Computed values

When the (100) surface of CaCu9Cd2 (P4/mbm) (12.4 Å film) is calculated with BEEF-vdW (remark: doubtful: it includes the strain energy of another functional's geometry), the E_surf is 1.1 J/m².

We ran r2SCAN meta-GGA on the (001) surface of V4Rh (C2/m) (7.9 Å film) and found that its E_surf is 3.0 J/m².

When a (110) slab of Ta3Nb2Au (P4/mmm, tetragonal) (film thickness 9.4 Å) is calculated with r2SCAN meta-GGA, the E_surf is 2.3 J/m².

We ran PET-OMAD-S (machine-learned potential) on the (010) surface of KCNSe (Pbcm) (6.7 Å film) and found that its E_surf is 0.1 J/m².

When a (010) slab of VAlO3 (P2_1/m, monoclinic) (film thickness 12.2 Å) is calculated with r2SCAN+D3(BJ)-ATM (remark: not the ground state; doubtful: it includes the strain energy of another functional's geometry), the E_surf is 1.7 J/m².

We ran mBEEF on the (100) surface of SrTeF6 (C2/m) (8.9 Å film) (remark: doubtful: it includes the strain energy of another functional's geometry) and found that its E_surf is 0.2 J/m².

When a (100) slab of CaNi2In2 (I4/mmm, tetragonal) (film thickness 8.6 Å) is calculated with HSE06 hybrid DFT (remark: doubtful: it includes the strain energy of another functional's geometry), the E_surf is 0.9 J/m².

When the (10-10) surface of Ru2RhAl3 (P-3m1) (18.2 Å film) is calculated with r2SCAN meta-GGA, the E_surf is 2.8 J/m².